compound, symmetry, case, method, remark, quadrupole coupling eQVzz/h of ⁵³Cr [MHz], field-gradient asymmetry η
diamond cubic Si, "Fd-3m, No. 227", "Zn-Cr pair (Zn_Si–Cr_i), charge 0, spin 2, about Cs symmetry, nucleus: Cr with 1 Zn at 2.45 Å and 9 Si at 2.54 to 2.84 Å, part of the defect and with the most spin", HSE06, not checked against measurements, 15.3, 0.65